{"compound": "Sc2FeRu3C2P2", "space_group": "Cm, #8", "system": "under biaxial strain of -0.8% in the (100) plane", "method": "GGA-PBEsol", "density of states within about 0.2 eV of the Fermi energy [states/eV per atom]": 0.402, "E(ε) − E(0) [meV per atom]": 1.456, "average in-plane stress (tensile positive) [GPa]": -2.063}